CsMnF₄ [P4/mbm] was studied in r2SCAN+U, where its theoretical energy band gap equals 1.28 eV.
Ti2VB2 [P4/mbm] was studied in DFT-PBE, where its theoretical energy band gap equals 0.00 eV.
Fe2V2O7 [P-1] was studied in DFT-r2SCAN, where its theoretical energy band gap equals 0.39 eV.
Al₄SiP₂S [I4̄2m] was studied in HSE06+D3, where its theoretical energy band gap equals 1.69 eV.
EuCoGe₃ [I4mm] was studied in DFT-PBE, where its theoretical energy band gap equals 0.00 eV.
AuTaF8 [P-1] was studied in r2SCAN+rVV10, where its theoretical energy band gap equals 2.60 eV.
Within DD-r2SCANH, LiScSi₂O₆ pyroxene [C2/c] is found to have a theoretical energy band gap of 9.20 eV.
AsSeI [C2/m] was studied in DFT-r2SCAN, where its theoretical energy band gap equals 1.29 eV.
Within DFT-r2SCAN, Al₂(HPO₄)(H₂PO₄)(PO₄) [P1] is found to have a theoretical energy band gap of 6.32 eV.
Within DFT-HSE06, K₃Cl₇ [C2/m] is found to have a theoretical energy band gap of 3.55 eV.
Within r2SCAN+D3, CaSO₄·2H₂O gypsum is found to have a theoretical energy band gap of 6.65 eV.
Within DFT-HSE06, Y₄BiO₄Br [Imma] is found to have a theoretical energy band gap of 1.88 eV.
MgGeAs₂ (magnesium germanium arsenide) [I4̄2d] was studied in DFT-HSE06, where its theoretical energy band gap equals 1.50 eV.
Within DFT-HSE06, Ir₂Se₂BrCl [P3m1] is found to have a theoretical energy band gap of 1.94 eV.
Within DFT-HSE06, LiOH·H₂O [Cm] is found to have a theoretical energy band gap of 6.81 eV.
Within r2SCAN+U, K₃VBr₅ [P6₃/mcm] is found to have a theoretical energy band gap of 2.77 eV.